Simulation summary

- fluorinated w-ZnO(10-10) (11.9 F/nm²), ligand transfer F* + Si(CH3)3(OCH3) → OCH3* + SiF(CH3)3, which hands OCH3 to a top Zn atom (originally bonded to 4 F and 1 O), 1.34 nm² surface cell: ωB97M-V//r2SCAN+rVV10 (remark: r2SCAN+rVV10 missed its lab check on barriers; a higher saddle may lie on the way; the surface is metastable, as it has a lower form) activation barrier (from the adsorbed state) 0.76 eV, transition-state energy (relative to the separated reactants) -0.27 eV, reverse barrier (from the adsorbed products) 0.85 eV, overall barrier (largest rise from any state to a later one, desorption included) 0.76 eV
- a-Ga-Zn-O (cation ratio Ga:Zn = 2:1), O atom (bonded to 2 Ga and 1 Zn at 1.85 to 1.96 Å), quenched, defect-free, sample ID 4: HSE06 on r2SCAN geometries (remark: such values missed their lab check; a learned potential made the glass) quadrupole coupling C_Q of ¹⁷O 5.43 MHz
- α-tellurium dioxide [P4_12_12, #92], silver interstitial: r2SCAN with HSE06 band edges (remark: a lower state may be missing; the carriers may be the host's own; a charge may not be stable) highest stable charge 3 e
- zirconia (ZrO2) [Pca2_1, #29], gold substituting for zirconium: DD-RSH-CAM emission width at 300 K (electron capture at charge -1) 0.81 eV
- single Ti atom adsorbed on clean WC(0001) with W as the outermost layer: rev-vdW-DF2 (remark: the same calculation in r2SCAN+rVV10 missed its lab check on barriers) hopping diffusion barrier in the easiest direction 0.123 eV
- additional S atom in a-Ti42Si8N50, averaged over structural models: r²SCAN (remark: not checked against measurements; the glass itself settled at a site, which makes this unsure; a most stable site has a host atom moved to another place, and a lower one may have been missed; a cell of the glass isn't fully settled; a site's energy may be too low, if the glass itself settled; a learned potential made the glass) zero-point correction to the solution energy at the most stable site (from triplet S2 gas) 0.03 eV
- clean α-Al2O3(0001) surface, etch step COF2(g) → COF (on 1 Al and 1 O) + F (on 1 Al), with the surface's Al-Al, Al-O and Al-O parted (COF2 breaking its C-F bond), 1.37 nm² surface cell: transition-state theory on r2SCAN+rVV10 (remark: not checked against measurements; a higher saddle may lie on the way; a lower path may exist) log10 of the rate of crossing the barrier in s⁻¹ (from the gas at 1 Torr, per free site, 600 °C) 4.0, log10 of the rate constant of crossing the barrier in s⁻¹ (from the adsorbed state, 25 °C) 5.6, log10 of the rate constant of crossing the barrier in s⁻¹ (from the adsorbed state, 250 °C) 8.4, log10 of the rate constant of crossing the barrier in s⁻¹ (from the adsorbed state, 600 °C) 10.0
- beryllium-doped AlSb (F-43m) with a dopant concentration of 2.7×10²⁰ atoms/cm³ (1.56% of the aluminum replaced), neutral dopant superlattice, r2SCAN+rVV10 cell parameters of the undoped host: r²SCAN (remark: the same calculation in HSE06 missed its lab check) change from spin-orbit coupling in the optical effective mass (undoped host with as many holes in rigid bands) 19 %